First-principles data

Compound, Symmetry, Functional, Average DOS within approximately ±0.2 eV of the Fermi level [states/eV per atom]
TiZn3Ga3, R-3m, HSEsol, 0.233